First-principles data

Calculations on the (110) surface of Sc2WAl3 (Cmcm) with r2SCAN yield a γ_surf of 1.6 J m⁻². With r2SCAN, we obtain for the (1 1 0) surface plane of monoclinic Cr3MnO6 (P21, No. 4) a γ_surf of 1.4 J m⁻². Calculations on the (001) surface of Sb18IF53 (P1) with r2SCAN+rVV10 yield a γ_surf of 0.2 J m⁻². With r2SCAN, we obtain for the (001) surface of Ru5Al7Si (I4mm) a γ_surf of 1.6 J m⁻². Calculations on the (112) surface of CuAl2VN4 (I-42m) with r2SCAN yield a γ_surf of 2.3 J m⁻². Calculations on the (11-22) surface plane of trigonal MnBaO2 (P3121, No. 152) with r2SCAN yield a γ_surf of 0.9 J m⁻². Calculations on the (0 1 0) surface plane of monoclinic Os2As2TeSe (P21, No. 4) with r2SCAN+rVV10 (remark: may be polar) yield a γ_surf of 1.6 J m⁻². Calculations on the (1 1 6) surface plane of tetragonal TiSi2O6 (P43212, No. 96) with r2SCAN yield a γ_surf of 1.6 J m⁻². With r2SCAN, we obtain for the (1 1 0) surface plane of tetragonal Sn2K2O3 (P42/nnm, No. 134) a γ_surf of 0.5 J m⁻². With r2SCAN, we obtain for the (1 1 0) surface plane of tetragonal BeZnSi2N4 (I-4, No. 82) a γ_surf of 2.4 J m⁻². With r2SCAN, we obtain for the (10-11) surface plane of rhombohedral Zn3CuBa4Si19 (R3c, No. 161) a γ_surf of 1.0 J m⁻². Calculations on the (0 3 1) surface plane of orthorhombic Ag2Pt (Immm, No. 71) with r2SCAN+rVV10 yield a γ_surf of 1.4 J m⁻². Calculations on the (0 0 1) surface plane of tetragonal IrBaSi3 (I4mm, No. 107) with r2SCAN yield a γ_surf of 1.1 J m⁻². With r2SCAN+rVV10, we obtain for the (0001) surface plane of hexagonal Hg2Au (P63/mmc, No. 194) a γ_surf of 0.4 J m⁻². With r2SCAN, we obtain for the (1 0 1) surface plane of tetragonal Al2CTe (I-42d, No. 122) a γ_surf of 1.0 J m⁻². With r2SCAN+rVV10, we obtain for the (100) surface of TaS2 (Ama2) a γ_surf of 0.1 J m⁻².